Calculated properties

- SrCa2Zn9 (R-3m): r²SCAN mean atomic volume 18.9 Å3/atom
- NbVS₅ (niobium vanadium sulfide) (P2₁/m): rVV10 mean atomic volume 19.0 Å3/atom
- intermetallic Hf₃TaNi₂ (Fmm2): r²SCAN mean atomic volume 17.0 Å3/atom
- ZnTaNbN4 (Imma): MACE-MPA-0 (machine-learned potential) mean atomic volume 12.1 Å3/atom